Computed values

barium strontium ruthenium sulfide (Ba2SrRuS6) (#148) by DFT-PBEsol → E_f -1.2 eV per atom
ordered TiMoS0.5Se3.5 (#156) by rev-vdW-DF2 → average DOS within approximately ±0.4 eV of the Fermi level 0.306 states/eV per atom
ordered In0.6Ga0.4As0.4Sb0.6 (#5) by GW (G0W0@HSE06) → calculated minimum direct energy gap 0.592 eV
ordered Zr0.5Ti0.5TaN2 (#25) by PET-OMAD-S (machine-learned potential) → lowest zone-centre optic mode frequency (negative when imaginary) 126.9 cm⁻¹